Task: estimate the r2SCAN+rVV10 result for C16H8BrClF3NO (P-1).
Answer: Vzz(O) 13.7 ×10²¹ V/m², oxygen electric field gradient (EFG) asymmetry parameter 0.15, magnitude of the O quadrupole coupling constant 8.49 MHz, highest ν_NQR(O) 2.54 MHz, Vzz(N) -7.97 ×10²¹ V/m² and nitrogen electric field gradient (EFG) asymmetry parameter 0.09

Q: What does DFT-r2SCAN give for Ta3Mo5 (#10)?
A: The mean Ta Bader volume is 15.5 Å3 and the mean Mo Bader volume is 17.0 Å3.

Task: estimate the DFT-HSE06 result for SrAcGaS4 (P21/m).
Answer: computed smallest direct gap 2.96 eV, computed band-gap energy (incl. SOC) 2.69 eV and computed direct band gap with SOC 2.96 eV

Q: What does r2SCAN+rVV10 give for AsN2H6 (#2)?
A: The ΔHf is -0.26 eV atom⁻¹.

Task: estimate the DFT-r2SCAN result for Pd7Cu4Zn (P-3m1).
Answer: ε1 at 633 nm -9.1 and imaginary permittivity ε″ at 633 nm 18

Q: What does DFT-r2SCAN give for FeNi6As (#123)?
A: The mean Fe Bader volume is 10.1 Å3, the mean Ni Bader volume is 10.7 Å3 and the mean As Bader volume is 14.2 Å3.

Q: What does DFT-r2SCAN give for SrPdAs (I41md)?
A: The bare plasma frequency ωpl is 3.69 eV, the √⟨v_F²⟩ is 5.59 ×10⁵ m/s, the bulk resistivity × electron mean free path is 20.4 ×10⁻¹⁶ Ω m², the lowest free-carrier plasma energy is 3.30 eV, the highest plasma frequency ωp in any direction is 3.88 eV and the product of bulk resistivity and mean free path (ρ0λ) along the optimal axis is 18.2 ×10⁻¹⁶ Ω m².

Q: What does DFT-r2SCAN give for YPdGe3 (#65)?
A: The orbital-resolved DOS at EF for Y 4d (eV⁻¹ per Y atom) is 0.43, the orbital-resolved DOS at EF for Pd 4d (eV⁻¹ per Pd atom) is 0.12, the orbital-resolved DOS at EF for Ge 4s (eV⁻¹ per Ge atom) is 0.032 and the orbital-resolved DOS at EF for Ge 4p (eV⁻¹ per Ge atom) is 0.17.

Q: What does DFT-HSE06 give for MnScO3 (P63cm)?
A: The computed VBM–CBM gap is 2.72 eV.

Q: What does r2SCAN with spin–orbit coupling give for Pb6O4(BO3)(NO3) (#59)?
A: The SOC-induced valence-band spin splitting is 0.00 meV, the spin-splitting coefficient αVB is 0.00 eV Å, the spin-orbit-induced spin splitting in the conduction band is 0.00 meV and the spin-splitting parameter α of the conduction band is 0.00 eV Å.

Task: estimate the DFT-r2SCAN result for SrCaLaBiO6 (#7).
Answer: average Bader charge of Sr 1.62 e, average Bader charge of Ca 1.57 e, average Bader charge of La 2.15 e, average Bader charge of Bi 2.57 e and average Bader charge of O -1.32 e

Q: What does r2SCAN+U give for Y2MnSnO6 (R3)?
A: The average volume per atom is 13.1 Å^3/atom.

Task: estimate the r2SCAN+U result for BaNp2F11 (#46).
Answer: magnetic polarization J 0.21 T

Task: estimate the r2SCAN with spin–orbit coupling result for PbO (#64).
Answer: r2SCAN band gap with spin-orbit coupling 1.97 eV
Experiment gives PbO (phase not stated) a band gap of 1.9 eV (298 K).

Q: What does DFT-r2SCAN give for SrLa3Pt8 (R3m)?
A: The bare intraband plasma frequency ħω_p is 3.52 eV, the energy of the lowest-lying plasmon is 12.39 eV, the plasmonic quality factor −ε1/ε2 at 633 nm is 0.23, the solar absorptance at zero transmittance is 41 %, the daylight transmission at 10 nm thickness is 25 % and the width of the energy range where the principal components of Re ε differ in sign is 0.00 eV.

Task: estimate the DFT-r2SCAN result for the 193Ir Mössbauer resonance in Mg2RhIr2Zn5 (#127).
Answer: Ir isomer shift relative to Ir metal -0.17 mm/s

Task: estimate the DFT-r2SCAN result for MnCoB2 (#31).
Answer: average Bader charge of Mn 0.75 e, average Bader charge of Co 0.22 e and average Bader charge of B -0.48 e

Task: estimate the r2SCAN+U result for NaCeTiO4 (#129).
Answer: ΔHf -3.25 eV atom⁻¹

Q: What does DFT-r2SCAN give for Co2RhPd (#123)?
A: The ΔHf is 0.02 eV atom⁻¹.

Task: estimate the r2SCAN+U shifted to the HSE06 gap result for Co2FeF6 (C2/m).
Answer: refractive index in the long-wavelength limit 1.56, ion-clamped dielectric constant 2.44, refractive index at 589 nm 1.57, optical birefringence (λ → ∞) 0.037, 589 nm birefringence 0.039 and Vd 57

Q: What does DFT-r2SCAN give for Y2RuIr3Ge4 (#115)?
A: The N(EF) with SOC is 0.42 per eV per atom.

Task: estimate the DFT-r2SCAN result for Pd15AlSn4 (P4/mmm).
Answer: bare intraband plasma frequency ħω_p 2.79 eV, lowest unscreened intraband plasma energy over electric-field directions 2.38 eV, plasmonic quality factor −ε1/ε2 at 633 nm 0.24, solar absorptance at zero transmittance 36 %, daylight transmission at 10 nm thickness 15 % and width of the energy range where the principal components of Re ε differ in sign 0.00 eV

Q: What does r2SCAN+rVV10 give for Cs2LiBiBr6 (#225)?
A: The band center ε_4p − E_VBM of occupied Br states is -1.34 eV.

Q: What does DFT-r2SCAN give for Sc2HfTiAs4 (#10)?
A: The DOS(EF) is 0.35 per eV per atom.